Q: What does r2SCAN give for an O atom (bonded to 1 In and 2 Ga; to 2 In and 2 Ga without the defect; 3.94 Å from the defect) at an O vacancy holding one H (charge -1; as H on metal; the missing O was bonded to 2 In, 1 Ga and 1 Zn; nearest metals Zn at 1.9 Å, Ga at 2.0 Å, In at 2.6 Å, In at 2.8 Å and Ga at 3.2 Å) in low-density non-crystalline InGaZnO4 (mass density 5.53 g/cm³) (remark: such values missed their lab check; a learned potential made the glass; metals trap two of the electrons, and in HSE06 such forms are almost never as stable as charge +1)?
A: The quadrupole coupling C_Q of ¹⁷O is -2.90 MHz and the field-gradient asymmetry η is 0.82.